When CrB-type LaGa [Cmcm, orthorhombic] is calculated with DFT-r2SCAN, the density of states within about 0.2 eV of the Fermi level is 0.765 states/eV per atom and the mean Fermi velocity is 2.264 10⁵ m/s.
We ran r2SCAN+SOC on a neutral Hf vacancy (12-fold site) in Hf6GaBi2 [P-62m] (27-atom cell, from the pure elements) (remark: doubtful: it includes the strain energy of another functional's geometry) and found that its formation energy is 2.10 eV.